First-principles data

According to PBEsol, diffusion of the Si self-interstitial along the coincidence interface of tetragonal MoSi2(110) with β-Si3N4(0001) (matched at 3:1 surface cells, rotated by 29.9°, Si3N4 strained by 3.1% and 2.8%) (remark: the same calculation in r2SCAN missed its lab check; an idealized interface) has an E<sub>seg</sub> relative to the same defect in bulk MoSi<sub>2</sub> (negative = bound) of -5.58 eV.